Computed values

When tetragonal Pb3SnSe4 (I4/mmm) is calculated with r2SCAN+rVV10, the formation energy is -0.61 eV/atom.
We ran r2SCAN+SOC on HfPd2Cu (I4/mmm) (remark: doubtful: it includes the strain energy of another functional's geometry) and found that its formation energy is -0.65 eV/atom.
We ran DFT-HSE06 on hexagonal CaPtP (P6_3/mmc) (remark: doubtful: it includes the strain energy of another functional's geometry) and found that its formation energy is -1.22 eV/atom.
When orthorhombic MgZnNa4Si2Se8 (Amm2) is calculated with DFT-PBEsol, the formation energy is -0.78 eV/atom.
When rhombohedral HfAuN (R-3m) is calculated with DFT-PBEsol, the formation energy is -1.10 eV/atom.
We ran r2SCAN+D3(BJ)-ATM+SOC on BiAsSe (Pnma) (remark: doubtful: it includes the strain energy of another functional's geometry) and found that its formation energy is -0.13 eV/atom.
When tetragonal LaFeCN (P4/nmm) is calculated with BLYP (remark: doubtful: it includes the strain energy of another functional's geometry), the formation energy is -0.59 eV/atom.
When orthorhombic Ti6Cu4In5Pb (Amm2) is calculated with DFT-HSE06, the formation energy is -0.13 eV/atom.
We ran r2SCAN+SOC on tetragonal CaYPt2 (P4/mmm) and found that its formation energy is -1.10 eV/atom.
When hexagonal CaCuBi (P-62m) is calculated with DFT-r2SCAN, the formation energy is -0.50 eV/atom.
When hexagonal Y3AuAl3Ge2 (P-62m) is calculated with PET-MAD-S 1.6 (machine-learned potential), the formation energy is -0.82 eV/atom.
We ran DFT-PBEsol on cubic Mg2Pd6B (Fm-3m) and found that its formation energy is -0.61 eV/atom.
We ran DFT-HSE06 on monoclinic CaCdV2O7 (C2) and found that its formation energy is -2.46 eV/atom.
When orthorhombic AtCl3 (Cmc2_1) is calculated with optB88-vdW, the formation energy is -0.57 eV/atom.
We ran DFT-r2SCAN on monoclinic Y3Sc2AlIn2N8 (P2/m) and found that its formation energy is -1.36 eV/atom.
We ran DFT (LDA) on cubic Ti3Mn5 (Im-3m) (remark: doubtful: it includes the strain energy of another functional's geometry) and found that its formation energy is -0.24 eV/atom.